[DFT (PBE)] Li₃Ga₂ (#166), (0001) surface, d_slab = 9.2 Å: density of states N(E) averaged over approximately EF ± 0.2 eV = 0.467 states/eV per atom
[HSE06 hybrid DFT] BaSrTi₂O₆ (#160): calculated largest gap near EF = 3.508 eV, calculated highest occupied to lowest unoccupied eigenvalue gap = 3.508 eV [lab value: Ba0.5Sr0.5TiO3 (alloy, Pm-3m): optical gap = 3.05 eV (film, spin-coated at 5500 rpm on Si, annealed at 850 C, Tauc plot from reflectance)]
[r2SCAN+rVV10] rock-salt TiC (#225), (001) surface, d_slab = 12.9 Å: density of states N(E) averaged over approximately EF ± 0.2 eV = 0.120 states/eV per atom
[DFT (PBEsol)] löllingite (FeAs₂), (100) surface, d_slab = 10.5 Å: calculated bandgap = 0.00 eV [lab value: bulk FeAs2 (marcasite/loellingite type, Pnnm): band gap = 0.2 eV (300 to 550 K, thermal gap, from slope Eg/2kT, resistivity vs temperature)]
[DFT (PBEsol)] MoC, (101̄0) slab, film thickness ~8 Å: density of states N(E) averaged over approximately EF ± 0.2 eV = 0.395 states/eV per atom
[DFT (PBEsol)] Sc₃Al₂N₅ (#71), C_N (next to 4 Al and 2 Sc), with 10% carbon (remark: doubtful): cell spin magnetic moment = 0.358 Bohr magnetons, maximum site-projected spin moment = 0.089 Bohr magnetons
[PET-OMat-S (machine-learned potential)] SnSi4C3Ge2 (P3m1): formation energy per atom = 0.37 eV per atom
[rigid-ion Morse (force field)] SnGeSi₄O₁₂ (#5): Voigt–Reuss–Hill shear modulus = 23.42 GPa, E_Hill = 55.74 GPa, highest Γ-point phonon frequency of the simulation cell = 1039 1/cm, E_mix (ref. GeSi₂O₆ and SnSi₂O₆, both C2) = 6.654 meV atom⁻¹, ν_VRH = 0.190, longitudinal wave speed cL in a polycrystal = 4.371 km/s
[PW91] H₄FeMnO₄ (#10), ultrathin sheet, 2 ML (remark: not the ground state): ionisation energy = 1.25 eV
[MACE-MPA-0 (machine-learned potential)] Hf₃Mo₂WC₃N₃ (#157): formation energy per atom = -0.56 eV per atom
[PBE+D3(BJ)] Ga₄TeSeS₂ (#156), Te_S⁰ (site 1 of 2), cell size N_atoms = 32: calculated largest gap near EF = 0.544 eV, calculated highest occupied to lowest unoccupied eigenvalue gap = 0.544 eV
[DFT (PBE)] rhombohedral In₂O₃: calculated largest gap near EF = 1.208 eV, calculated highest occupied to lowest unoccupied eigenvalue gap = 1.208 eV [lab value: band gap = 3.0 eV (corundum type, approximate)]
[PET-MAD-S 1.6 (machine-learned potential)] CdCu₂ (#139), (110) surface, d_slab = 10.9 Å: surface energy γ = 1.17 J/m2
[DFT (PBEsol)] Na₃LiNb₄O₁₂ (#146): ρ_calc = 4.552 g/cc, average nearest-neighbor distance = 1.976 Å, unit-cell parameter a = 5.420 Å, c = 27.51 Å, average nearest-neighbor distance around Li (CN = 6) = 2.257 Å, average nearest-neighbor distance around Na (CN = 6) = 2.435 Å
[DFT (PBEsol)] RuNbO₄ (#65): unit-cell parameter a = 6.495 Å, lattice constant b = 6.597 Å, c = 3.093 Å, ρ_calc = 6.465 g/cc, average nearest-neighbor distance = 1.997 Å, minimum distance between any two atoms = 1.991 Å
[PBE+D3(BJ)] ε-InSe (P-6m2), neutral O interstitial, 32-atom cell: displacement d_max of the most displaced host atom = 0.467 Å
[PBE+D3(BJ)] Mo₂SSe₂Te (#156): unit-cell parameter a = 3.296 Å, c = 12.82 Å
[PBE+D3(BJ)] InPN₂ (#156), ultrathin sheet, 3 ML: density of states N(E) averaged over approximately EF ± 0.2 eV = 0.214 states/eV per atom
[MACE-MPA-0+D3(BJ) (machine-learned potential)] TiO2-II (Pbcn), Pd substituting for Ti, 1 in 8: substitution energy E_sub = 8.38 eV
[DFT (PBEsol)] Al₂InGa₃As₂N₄ (#1): Voigt–Reuss–Hill shear modulus = 66.83 GPa, E_Hill = 171.1 GPa, highest Γ-point phonon frequency of the simulation cell = 684.3 1/cm, E_mix (ref. Al₂InGa₃As₆ and Al₂InGa₃N₆, both P31m) = 150.8 meV atom⁻¹, ν_VRH = 0.280, longitudinal wave speed cL in a polycrystal = 6.312 km/s
[r2SCAN+rVV10] HfThSi₂O₈ (#119), (100) surface, d_slab = 10.3 Å: surface energy γ = 1.05 J/m2
[r2SCAN meta-GGA] Zr₄CN₃ (#221) (remark: doubtful: it includes the strain energy of another functional's geometry): E_mix (ref. ZrN and ZrC, both Fm3̄m) = -33.02 meV atom⁻¹
[SevenNet-0 (machine-learned potential)] TiVSi₄ (#22) (remark: without LO-TO splitting): highest optical phonon frequency at Γ = 349 1/cm
[vdW-DF2] Ni₃Sb (#59), (100) surface, d_slab = 8.6 Å (remark: doubtful: it includes the strain energy of another functional's geometry): surface energy γ = 0.76 J/m2
[r2SCAN meta-GGA] Ta₃Fe (#225): density of states N(E) averaged over approximately EF ± 0.4 eV = 0.777 states/eV per atom, Voigt–Reuss–Hill shear modulus = 68.61 GPa, E_Hill = 186.2 GPa, ν_VRH = 0.357, longitudinal wave speed cL in a polycrystal = 4.449 km/s, transverse acoustic velocity vT in polycrystalline form = 2.100 km/s
[r2SCAN meta-GGA] beta-PdZn (#123), (101) surface, d_slab = 13.3 Å: work function φ = 4.65 eV
[PET-OMat-S (machine-learned potential)] Hf₂VCN₂ (#44) (remark: not the ground state; without LO-TO splitting): highest optical phonon frequency at Γ = 647 1/cm
[HSE06 hybrid DFT] InAl₂SbAs₂ (#44), (100) surface, d_slab = 4.2 Å: ionisation energy = 5.59 eV
[PET-OMat-S (machine-learned potential)] D0a Cu₃Al: volume = 12.4 Å³/atom
[DFT (PBE)] TlI (Fm-3m), (001) surface, 3.6 Å film: surface energy γ = 0.10 J/m2
[DFT (PBE)] Y₄SbAsS₃ (#187): formation energy per atom = -1.59 eV per atom
[DFT (PBE)] HfPdSi (#62), (010) surface, d_slab = 5.8 Å (remark: doubtful: it includes the strain energy of another functional's geometry): surface energy γ = 2.34 J/m2